Simulation summary

We ran rev-vdW-DF2 on Se16 Sn6 Zr5 [Cm] and found that its net magnetic moment is 0.0 μB per atom. When La2 O6 S1 [C2/c] is calculated with an optimally tuned hybrid with spin-orbit coupling, the calculated band gap is 7.6 eV. In experiments on La2 O6 S1 (C2/c), the band gap is 5.3 eV (monoclinic). When neutral V_Si in C41 Si39 [P-4] is calculated with r2SCAN, the change of the net moment by a vacancy is 0.00 μB. We ran r2SCAN+U on Mg1 O5 V2 [Cmcm] and found that its largest atomic moment is 0.70 μB, its magnetisation is 0.00 T and its lead of parallel spins over the best other order is -3 meV per magnetic atom. When Co2 Fe1 Pd3 [P4/mmm] is calculated with r2SCAN (remark: the magnetic order is undecided), the net magnetic moment is 1.3 μB per atom. We ran PBEsol on rhombohedral BiAlO3 and found that its net magnetic moment is 0.0 μB per atom. When the (100) surface of chalcopyrite ZnSiP2 [I-42d] is calculated with r2SCAN, the surface energy is 1.1 J/m². We ran r2SCAN on Ra4Bi2RhIrO10 [C2] and found that its formation energy is -1.8 eV per atom. When Co5 Ga1 [C2/m] is calculated with r2SCAN, the shear modulus is 77 GPa and the Young's modulus is 203 GPa. We ran r2SCAN on Cu1 Dy1 O2 [P63/mmc] and found that its volume is 15 Å³ per atom. We ran r2SCAN on Au1 In1 Th1 [F-43m] and found that its density is 11.02 g/cm³, its energy above competing phases is -72 meV/atom and its cohesive energy is 4.63 eV/atom. We ran r2SCAN on La1 O4 Sr1 [Cm] and found that its bulk modulus is 68 GPa. We ran r2SCAN on Ga2 S5 Zn2 [P1] and found that its net magnetic moment is 0.0 μB per atom. When the (011) face of B4 Os1 V1 [Pmma] is calculated with r2SCAN, the work function is 4.4 eV. When Fe3 Se4 [Fd-3m] is calculated with r2SCAN, the largest atomic moment is 3.42 μB, the magnetisation is 0.32 T, the size of the spin polarisation at Fermi level is 87 % and the lead of parallel spins over the best other order is -341 meV per magnetic atom. In the lab, Fe3 Se4 (monoclinic, NiAs type with ordered vacancies, C2/m) shows a saturation magnetisation of 0.101 T (single crystal, 90 K, torque). In the lab, Fe3 Se4 (monoclinic, pseudo NiAs type, C2/m) shows an ordered moment of 2.89 μB (powder, for Fe, 4.2 K, Fe(1) site, 2(c), neutron diffraction). We ran HSE06 on Ac2 O3 [P21/m] and found that its calculated band gap is 4.0 eV.